## Zn2Si (space group R-3m)
HISS results
density of states within about 0.2 eV of the Fermi level: 0.248 states/eV per atom